Calculated properties

r²SCAN run on SiC in F-43m, #216, stretched along [211], otherwise unconstrained finished: shortest Si–C bond length at peak stress among bonds present in the unstrained crystal = 1.87 Å, maximum Si–C bond length at peak stress (bonds as defined in the unstrained crystal) = 2.23 Å